DFT results

## CaCo2SiPb [I4mm]
HSE06 results
atomic volume: 17.7 Å³/atom

## Ta3W5 [P4/mmm]
r2SCAN results
atomic volume: 16.6 Å³/atom

## HfZrIn [I4mm]
HSE06 results
atomic volume: 22.5 Å³/atom

## half-Heusler YNiBi [F-43m]
PBEsol results
atomic volume: 21.7 Å³/atom

## Pb2Ge2STe3 [R3m], +3.6% biaxial strain parallel to (0001)
PET-OMat-S (machine-learned potential) results
atomic volume: 30.8 Å³/atom

## CdZnSn2As4 [I-4], under 4.5 GPa
MACE-MPA-0 (machine-learned potential) results
atomic volume: 25.9 Å³/atom

## HfMo2Se2Te4 [P-6m2]
rVV10 results
atomic volume: 27.0 Å³/atom

## Al3GaP2Sb2 [Pm]
PET-MAD-S 1.6 (machine-learned potential) results
atomic volume: 24.6 Å³/atom

## LaRuAsO [P4/nmm]
LDA results
atomic volume: 17.3 Å³/atom

## InSbS3 [Cmc21], +1.2% uniaxial strain along [010]
PET-OMat-S+D3(BJ) (machine-learned potential) results
atomic volume: 23.6 Å³/atom

## K2YScTe4 [P2/m]
PET-MAD-S 1.6+D3(BJ) (machine-learned potential) results
atomic volume: 33.2 Å³/atom

## La2RuPd [Amm2]
PBEsol results
atomic volume: 23.3 Å³/atom

## VCo3Al2 [P4/mmm], -2.4% uniaxial strain along [001]
r2SCAN results
atomic volume: 11.6 Å³/atom

## BaIrGe [P4/nmm], -3% biaxial strain parallel to (001)
SevenNet-0 (machine-learned potential) results
atomic volume: 28.6 Å³/atom

## Ti3Pb [Cmcm]
HISS results
atomic volume: 18.0 Å³/atom

## Ti3Ta2NbC6 [P-3m1]
PBEsol results
atomic volume: 10.5 Å³/atom